First-principles data

At the PBEsol level, Sn2PbSi in R3m (keeping the Sn2GeSi lattice) shows a N(E) within ~0.2 eV of E_F of 0.088 states/eV per atom. At the PBE level, MgZn2O3 in P3m1 (-3% (10-10) biaxial strain) shows an electron effective mass of 0.23 m0.